[r2SCAN on HSE06 geometries] α-quartz SiO2 [P3221], interstitial F next to interstitial H, charge -1, spin 1/2, about C1 symmetry (remark: this charge is never the stable one): combined contribution of all fluorine atoms to the net spin magnetisation = 0.01 electrons, combined contribution of all hydrogen atoms to the net spin magnetisation = 0.80 electrons, combined contribution of all oxygen atoms to the net spin magnetisation = 0.19 electrons, combined contribution of all silicon atoms to the net spin magnetisation = 0.00 electrons
[PBEsol on HSE06 geometries] monoclinic HfO2 [P21/c], F on O's site next to N on O's site, charge +1, spin 1/2, on the O site with 3 Hf at a mean 2.08 Å and the O site with 3 Hf at a mean 2.08 Å, about C1 symmetry (remark: this charge is never the stable one): combined contribution of all fluorine atoms to the net spin magnetisation = 0.01 electrons, combined contribution of all hafnium atoms to the net spin magnetisation = 0.01 electrons, combined contribution of all nitrogen atoms to the net spin magnetisation = 0.76 electrons, combined contribution of all oxygen atoms to the net spin magnetisation = 0.23 electrons